DD-PBE0 on HSE06 geometries gives Mg on In's site next to Ti on In's site in bixbyite In2O3 (space group Ia-3) (charge +1, spin 1/2, on the In site with 6 O at a mean 2.18 Å and the In site with 6 O at a mean 2.19 Å, about C1 symmetry) (remark: a lower, rearranged state exists) a combined contribution of all indium atoms to the net spin magnetisation of -0.01 electrons, a combined contribution of all magnesium atoms to the net spin magnetisation of 0.00 electrons, a combined contribution of all oxygen atoms to the net spin magnetisation of 1.06 electrons and a combined contribution of all titanium atoms to the net spin magnetisation of -0.05 electrons.